Computed values

clean β-Ga2O3(010) surface, O atom (bonded to C; O-C 1.13 Å) of intact adsorbed Mo(CO)6, surface concentration Γ = 0.73 nm⁻²; HSE06 ΔSCF on r2SCAN+rVV10 geometries (remark: not checked against measurements; the surface is metastable, as it has a lower form; less sure, as electrons probably drifted into a level that the hole pulls down); shift in O 1s binding energy from O bonded to C in gaseous hexacarbonylmolybdenum: 0.79 eV
amorphous Ga-Zn oxide (Ga:Zn = 1:1), O atom (bonded to 1 Ga and 2 Zn; 3.28 Å from the defect) at an O vacancy holding one H (charge +1; as H on metal; the missing O was bonded to 1 Ga and 3 Zn; nearest metals Zn at 1.9 Å, Zn at 1.9 Å, Ga at 2.0 Å, Zn at 2.4 Å and Zn at 3.7 Å); HSE06 on r2SCAN geometries (remark: such values missed their lab check; a learned potential made the glass); ¹⁷O NMR quadrupolar coupling parameter C_Q: 2.68 MHz